Computed values

DFT (r2SCAN) predicts that InGa3O6 (R3) has a volume of 10.3 Å³ per atom.
DFT (PBEsol) predicts that TaMoTe4 (Pmn21) has a phonon-limited resistivity at 300 K along the best direction, with spin-orbit coupling of 35.93 μΩ cm, a ratio of the highest to the lowest resistivity by direction, with spin-orbit coupling of 7.54, a phonon-limited resistivity at 77 K by Ziman's formula, with spin-orbit coupling of 13.23 μΩ cm, a rise of the phonon-limited resistivity with temperature at 300 K, with spin-orbit coupling of 0.352 % per K, a Drude lifetime of the electrons at 300 K, with spin-orbit coupling of 14.1 fs and a plasma energy in PBEsol, with spin-orbit coupling of 2.21 eV.
Boltzmann equation in r2SCAN+rVV10 predicts that SrSbBr (#12) (temperature: 300) (remark: without scattering by electrons; metallic, and in good metals electrons carry most of the heat; the lattice part leaves out scattering by electrons, so may be too high) has a mean lattice thermal conductivity at 300 K by the Boltzmann equation in r2SCAN of 2.37 W/(m K), a lattice thermal conductivity in r2SCAN with dispersion forces at 300 K in the worst direction of 1.41 W/(m K) and a ratio of the lattice thermal conductivity in r2SCAN with dispersion forces at 300 K in the best direction to that in the worst of 2.25.
DFT (r2SCAN) gives lutetium cobaltite perovskite (121) (spin-paired calculation) an ionization potential of 5.68 eV.
DFT (r2SCAN) gives Mg2TiO4 (C2/m) a shear modulus of 58 GPa and a Young's modulus of 153 GPa.
DFT (r2SCAN) gives L12 YPt3 (111) a surface energy of 1.71 J/m².
DFT (r2SCAN) gives Suzuki phase Li6MgBr8 a net moment of 0.00 μB per atom.
hybrid DFT (HSE06) gives ordered Sr0.2Ca0.8O (#12) a calculated least direct gap of 5.48 eV and a calculated band gap with spin-orbit coupling of 5.14 eV.
DFT (r2SCAN) gives K2SnS3 (P-1) an electronic permittivity by r2SCAN of 3.59.
hybrid DFT (HSE06) predicts that NbAsO5 (C2/c) has a calculated least direct gap of 4.34 eV.
r2SCAN+rVV10 predicts that strontium bismuth sulfide (Sr2Bi2S5) (#164) has an energy of formation of -1.31 eV per atom.
hybrid DFT (HSE06) predicts that Ba2AsI (#166) has a calculated least direct gap of 1.81 eV.